Calculated properties

Q: What does r²SCAN+rVV10 with HSE06 band edges give for trigonal ZrTe₂(0001)/orthorhombic Tl₂BeF₄(100) (remark: this method failed a lab check: a barrier's change between two metals on one substrate)?
A: The n-SBH is 3.01 eV and the p-SBH is 2.06 eV.

When Ta on ZnS is measured, the Schottky barrier for electrons is 1.1 eV (300 K, n-type, highest reported value).
Task: estimate the r²SCAN with HSE06 band edges result for Ta on ZnS(001) (remark: this method failed a lab check: a barrier's change between two contacts on one III–V crystal; this method failed a lab check: a barrier's change between two nitrides or other such compounds on Si or Ge).
Answer: n-SBH 1.10 eV and p-SBH 2.26 eV